DFT results

We ran r²SCAN+rVV10 on GaCl$_{3}$ adsorbed on H-terminated Si(100)-(2×1) with one H per dimer atom (coverage 0.85 per nm², reacted: 1 of its Cl on 1 Si, its Ga on 1 Si, inserted into a surface bond, and in the surface 1 Si-Si bond opened) (remark: not checked against measurements; counts from the monomer, though the vapour can be largely dimers; other products may be lower) and found that its ΔE$_{ads}$, reactive, from the gas phase (exothermic < 0) is -0.78 eV.